Calculated properties

crystal & symmetry & functional & result \\
\hline
C15H12ClN3O5 & P2_1 & r²SCAN+rVV10 & mean Bader basin volume V_Bader of C 9.4 Å3; mean Bader basin volume V_Bader of H 5.6 Å3; mean Bader basin volume V_Bader of O 15.8 Å3; mean Bader basin volume V_Bader of N 10.0 Å3; mean Bader basin volume V_Bader of Cl 31.1 Å3 \\
Cs3Rb2InCl6 & C2/m & r²SCAN+rVV10 shifted to the HSE06 gap & photon energy hν at the 1 per micron onset of direct absorption 4.40 eV; calculated absorption onset relative to the band gap 0.19 eV; photon energy hν at the 10 per micron onset of direct absorption 4.83 eV; 589 nm absorption coefficient due to k-conserving transitions 0.00 per μm; ideal solar cell efficiency for a 0.5 μm thick absorber with direct absorption only 0.0 % \\
La3Sb & Pm-3m & r²SCAN+rVV10 & 400–700 nm absorption cross section per volume of a sphere in water in the small-particle limit 25 μm²/μm³; 700–1350 nm absorption cross section per volume of a sphere in water in the small-particle limit 3.9 μm²/μm³ \\
TlIrCl6 & R-3m & r²SCAN+rVV10 & calculated direct band gap with SOC 0.87 eV \\
Cs4As2O7 & C2 & r²SCAN shifted to the HSE06 gap & refractive index at 38° from [001] at a wavelength of 589 nm 1.68; nb(589 nm) 1.69; refractive index n at 23° from [100] (λ = 589 nm) 1.70 \\
ordered Ba0.5Sr1.5PuN3 & C2/m & r2SCAN & mean atomic volume 18 Å³/atom \\
Zr2TiAl & Fm-3m & r2SCAN & real relative permittivity (n² − k²) at 633 nm 7.6; imaginary part of the dielectric constant at a wavelength of 633 nm 20 \\
PtSn5 & I4/mcm & r2SCAN & D(EF) with spin-orbit interaction 0.50 per eV per atom \\
SrYCr2O8 & F222 & r²SCAN+U & mean atomic volume 14 Å³/atom \\
empressite (AgTe) & - & r²SCAN+rVV10 & electron mass parallel to the b-axis 0.12 m_0; electron effective mass me* along the a direction 0.31 m_0; effective electron mass in the c direction 0.74 m_0 \\
C7H15ClN2O4 & P1 & r²SCAN+rVV10 & ΔE_hull 457 meV per atom; E_coh 4.02 eV atom⁻¹; crystal density 1.60 g/cm^3 \\
Ba2Ag3Zn4Al & P-4m2 & r2SCAN & size of the Al NMR quadrupolar coupling CQ 3.86 MHz; Al NQR frequency ν_NQR (highest line) 1.16 MHz \\
InIrBr6 & C2 & r²SCAN+rVV10 & formation energy per atom -0.7 eV atom⁻¹ \\
EuAgIn & Imm2 & r2SCAN & plasma energy 2.40 eV; vF,rms 2.87 ×10⁵ m/s; electrical resistivity times electron MFP 27.4 ×10⁻¹⁶ Ω m²; smallest intraband plasma frequency 1.61 eV; largest principal plasma frequency 3.14 eV; resistivity × MFP along the best axis 17.2 ×10⁻¹⁶ Ω m² \\
C21H16O & P-1 & r²SCAN+rVV10 & electron density-of-states effective mass 6.8 m_0; conduction-band effective DOS at 300 K 4.4e+20 cm^-3; energy offset of the second conduction band from the first 0.00 eV; effective hole mass 4.5 m_0; valence-band density-of-states effective mass 5.1 m_0; effective density of states in the valence band at 300 K 2.9e+20 cm^-3 \\
MgZr4Co5 & P4/mmm & r2SCAN & n(Zr 4d) per atom summed over filled states 3.2; zirconium 4d band centre (filled states only, Fermi level at zero) -2.44 eV; n(Co 3d) per atom summed over filled states 7.8; cobalt 3d band centre (filled states only, Fermi level at zero) -2.31 eV \\